α-cristobalite SiO2(101) slab with single (Q3) silanols at a coverage of 4.9 nm⁻², O atom (in CHCl2HfO2; bonded to C and Hf; one of 2 alike) of the adsorbed product of the step O-HfCl3* + HCOOH → O-HfCl2(O2CH)* + HCl (earlier: HfCl4 binds at O-H and loses Cl as HCl), surface coverage 0.61 nm⁻²; r²SCAN ΔSCF on r²SCAN+rVV10 geometries (remark: its lab check passed, but had no case like this; the product may have lower forms); EB(O 1s) (adsorbate-free surface E_vac = 0, calibrated to one experimental line) 538.53 eV; XPS chemical shift of O 1s from the substrate component 0.56 eV; ΔBE_initial(O 1s) vs. substrate peak 0.58 eV; final-state term of ΔEB(O 1s) relative to the substrate peak -0.02 eV
aminated monoclinic HfO2(001) slab with 3.8 NH2 and 3.8 OH per nm², both in bridge sites, surface O atom (bonded to 2 Hf, and to Mo of the adsorbate; 0.4 Å below the adsorbate-free surface's top heavy atom) beside the adsorbed product of the step N-H* + MoO2Cl2 → N-MoO2Cl* + HCl, surface coverage 0.95 nm⁻²; r²SCAN ΔSCF on r²SCAN+rVV10 geometries (remark: its lab check passed, but had no case like this; the surface is metastable, as it has a lower form; the product may have lower forms); EB(O 1s) (adsorbate-free surface E_vac = 0, calibrated to one experimental line) 535.03 eV; XPS chemical shift of O 1s from the substrate component 0.32 eV; ΔBE_initial(O 1s) vs. substrate peak 0.35 eV; final-state term of ΔEB(O 1s) relative to the substrate peak -0.03 eV
amorphous Al2O3 with 7.2 OH per nm², surface O atom (bonded to H and Al, and to B of the adsorbate; 0.2 Å below the adsorbate-free surface's top heavy atom) beside intact adsorbed BH3, coverage 0.90 per nm²; r²SCAN ΔSCF on r²SCAN+rVV10 geometries (remark: its lab check passed, but had no case like this; one small patch, and a learned potential made the glass; the surface is metastable, as it has a lower form; a bond of the surface opens); EB(O 1s) (adsorbate-free surface E_vac = 0, calibrated to one experimental line) 538.24 eV; XPS chemical shift of O 1s from the substrate component 2.20 eV; ΔBE_initial(O 1s) vs. substrate peak 1.20 eV; final-state term of ΔEB(O 1s) relative to the substrate peak 1.00 eV